DFT results

Task: estimate the mBJ result for InAl₅Se₅S in Cm, no. 8.
Answer: harmonic mean of the directional hole effective masses 0.604 mₑ

Q: What does DFT-r2SCAN give for Hf₂Zn₂Ga(110) surface in Cmmm, no. 65 (film 4.0 angstroms in thickness)?
A: The specific surface energy is 1.83 J m⁻².

Q: What does DFT (LDA) give for HfPdNiAl(112̄0) surface in P6̄m2, no. 187 (film 10.4 angstroms in thickness)?
A: The density of states within about 0.2 eV of the Fermi energy is 0.660 states/eV per atom.

Q: What does HSE12s give for a (11-20) film of KNaGe2As2 (about 8 Å thick, with Ag for the outermost Na) (remark: doubtful: the cells may differ in a second way, such as a distortion that only some of them made, so their differences needn't come from the stated change)?
A: The CBM depth below vacuum is 2.67 eV.

Task: estimate the DFT-HSE06 result for the (100) surface of AuAg5Zn6 in C2/m (6.8 Å film) (remark: doubtful: the k-mesh, or the interpolation on it, may be too coarse).
Answer: work function Φ 4.57 eV

Task: estimate the DFT-PBEsol result for ZrFe₂Zn₂₀ in Fd3̄m, no. 227.
Answer: V/N 13.9 Å³ per atom

Task: estimate the DFT (LDA) result for Sb substituting for Ca in Ca2Al2O5 in Ima2 (1 in 8) (remark: doubtful: it includes the strain energy of another functional's geometry).
Answer: energy of substitution 7.13 eV

Q: What does DFT-r2SCAN give for Zr4SiC2P in P-6m2?
A: The a is 3.404 Å, the length of lattice vector c is 12.79 Å, the ρ is 5.795 g cm⁻³, the mean nearest-neighbor separation is 2.444 Å and the shortest interatomic distance d_min is 2.337 Å.

Q: What does DFT (LDA) give for Mo₄Cr₅(110) surface in I4/mmm, no. 139 (film 6.3 angstroms in thickness)?
A: The work function Φ is 4.67 eV.

Task: estimate the DFT-PBEsol result for a slab cut parallel to the (101̄0) plane of ScAuSn (roughly 8 angstroms thick, using the ordered phase's crystallographic axes, outermost gold atoms replaced by silver).
Answer: work function Φ 4.45 eV

Q: What does DFT-PBEsol give for a slab cut parallel to the (010) plane of Zr₂O (approximately 8 Å thick, with Sn on the outermost Zr sites)?
A: The work function Φ is 4.19 eV.

Task: estimate the DFT-PBEsol result for Ir₃Co in Imm2, no. 44.
Answer: net magnetic moment μ 0.61 μ_B/atom

Q: What does DFT-PBEsol give for In₂Cu₂Sn in C2/c, no. 15?
A: The V/N is 19.7 Å³ per atom.

Task: estimate the TM result for Pb substituting for Sn in MgAg2Sn in P4/mmm (1 in 8) (remark: doubtful: it includes the strain energy of another functional's geometry).
Answer: energy of substitution 0.57 eV

Task: estimate the DFT-PBEsol result for an As substitutional on Si in Ti₅Si₂Bi in Fmmm, no. 69 (1 out of 8).
Answer: energy of substitution -0.41 eV

Q: What does DFT-PBEsol give for hcp Au(112̄0) surface in P6₃/mmc, no. 194 (film 4.3 angstroms in thickness) (remark: doubtful: the k-mesh, or the interpolation on it, may be too coarse)?
A: The work function Φ is 5.31 eV.
Experimentally, Au (Fm-3m) has a work function of 5.1 eV (approximate value).